DFT results

monoclinic HfO₂, nickel substitutional on hafnium, total magnetization (μB): 1 for q = +1, 2 for q = 0; r²SCAN (remark: the same atoms are lower as another defect; the spin is unsure; a lower electronic state was found; the host also self-traps holes; such barriers missed their lab check, and real ones can be far lower); classical capture barrier from the configuration-coordinate curves (hole capture at charge 0): 0.03 eV; Marcus capture barrier (hole capture at charge 0): 0.03 eV